Compound & Space group & Case & Method & Remark & Electron effective mass [m_e] \\
\hline
Ga3Al2As2Sb3 & Cm & - & LDA & doubtful: the gap is so narrow that the bands may be inverted & 0.03 \\
PbI2 & Cmce & sheet, 4 layers & LDA & - & 0.24 \\
Mg1 O4 Sn3 & P$\bar{1}$, #2 & - & LDA+U & - & 0.48 \\
C2 Mg1 O6 Sr1 & Pmc2$_{1}$, #26 & - & TPSS & - & 2.01 \\
Na3S2O & P3 & - & r2SCAN & - & 0.34 \\
Al2 Li1 Na1 O12 Si4 & C2, #5 & - & PBEsol & - & 0.44 \\
SnSi5Ge6 & Pm & - & PBE & doubtful: the gap is so narrow that the bands may be inverted & 0.28 \\
O4 Sc1 Ta1 & P2$_{1}$, #4 & - & PBEsol & - & 1.94 \\
Ga1 In1 S1 Se1 & R3m, #160 & - & PBE+D3(BJ) & - & 0.12 \\
Nb1 O5 V1 & P2/m, #10 & - & r2SCAN & - & 1.43 \\
Be1 S3 Zn2 & P3m1, #156 & - & PBEsol & - & 0.22 \\
Al1 O6 Sc1 Y2 & P$\bar{6}$m2, #187 & - & PBEsol & - & 0.88 \\
3R-MoS$_{2}$ & - & nanosheet, 4-layer stack & PBE+D3(BJ) & - & 0.76 \\
Mo1 S2 Se2 W1 & Cm, #8 & - & PBE+D3(BJ) & doubtful & 0.51 \\
La1 Lu1 O6 Y2 & Pm, #6 & - & PBEsol & - & 1.11 \\
CdMg3S3Se & R3m & - & r2SCAN & - & 0.25 \\
Cd1 Cl6 Mg2 & P$\bar{3}$1m, #162 & - & PBEsol+D3(BJ) & - & 0.43 \\
C2 Hf1 Si1 & P3m1, #156 & - & PBE & - & 0.77 \\
Ge1 Hf4 O16 Si1 Sn2 & P$\bar{4}$m2, #115 & - & PBEsol & - & 0.47 \\
Ga1 In2 O6 Sc1 & P$\bar{6}$m2, #187 & - & PBE & - & 0.23 \\
Ga3 In2 N6 Sc1 & Pm, #6 & - & PBEsol & - & 0.26 \\
S1 Se1 W1 & R3m, #160 & nanosheet, 1 monolayer & r2SCAN & doubtful & 0.36 \\
Al2 In1 O8 Sc1 Zn2 & Pm, #6 & - & PBE & - & 0.31 \\
ordered Al$_{1.25}$In$_{0.75}$O$_{3}$ & P1, #1 & - & PBEsol & - & 0.28 \\
Ge2 O6 Sn1 & C2, #5 & - & TPSS & - & 0.40 \\
O8 Pb5 Sn1 & P4$_{2}$2$_{1}$2, #94 & - & optB86b-vdW & - & 0.37 \\
AgAu3As4O12 & C2 & - & PBE & - & 0.72 \\
Ga1 In1 Se1 Te1 & R3m, #160 & nanosheet, 2-layer stack & PBE+D3 & doubtful: the gap is so narrow that the bands may be inverted & 0.13 \\
I4 La1 O4 Y3 & I4mm, #107 & - & PBE+D3(BJ) & - & 1.53 \\
Cd1 O3 Sn1 & C2/m, #12 & - & LAK & - & 0.23 \\
Bi2 Sb2 Se1 Te5 & Pm, #6 & - & r²SCAN+D3(BJ) & - & 0.11 \\
ordered AlSb$_{0.4}$As$_{0.6}$ & Cm, #8 & - & r2SCAN & - & 0.34 \\